Calculated properties

With r2SCAN+rVV10, we obtain for BaCa3I8 [R-3m] a vertical distance between the top and bottom atoms of a layer of 3.60 Å, a monolayer strain on release from the crystal of -0.2 %, a bulk interlayer spacing of 6.96 Å and a d_min (interlayer, atom to atom) of 4.21 Å.

With r2SCAN+rVV10, we obtain for Ba(H2PO2)2 [No. 68] a vertical distance between the top and bottom atoms of a layer of 6.25 Å, a bulk interlayer spacing of 7.53 Å and a d_min (interlayer, atom to atom) of 2.08 Å.